Q: What does vdW-DF2 give for InCrO3 in Pnma (remark: not the ground state)?
A: The magnetic moment per atom is 0.60 Bohr magnetons per atom.

Task: estimate the r²SCAN result for the (100) surface of MgY2Ga2 in P4/mbm (11.0 Å film).
Answer: density of states within about 0.2 eV of the Fermi energy 0.731 states/eV per atom

Q: What does r²SCAN give for KBaTa2O6 in Fm-3m?
A: The lattice parameter along the a axis is 8.084 Å.

Q: What does HSEsol give for the (100) surface of Sr2NbO4 in I4/mmm (10.0 Å film)?
A: The work function is 2.10 eV.

Q: What does optPBE-vdW give for neutral V_In (site 2 of 2) in InAl2As3 in P1 (24-atom host supercell, chemical potentials taken from the elemental phases) (remark: doubtful: it includes the strain energy of another functional's geometry)?
A: The defect formation enthalpy ΔHf is 2.51 eV.

Q: What does GGA-PBEsol give for neutral V_Pd in La2Pt3PdSn2 in P3m1 (calculated in a cell of 32 atoms)?
A: The density of states within about 0.4 eV of the Fermi energy is 0.605 states/eV per atom.

Task: estimate the r2SCAN+SOC result for TmAl3B4O12 in R32 (remark: doubtful).
Answer: largest atomic spin magnetic moment 1.872 μB and maximum absolute m_orb over all atomic sites 1.054 μB

Q: What does GGA-PBEsol give for In2HfO5 in Cmcm?
A: The bulk modulus B0 is 158 GPa.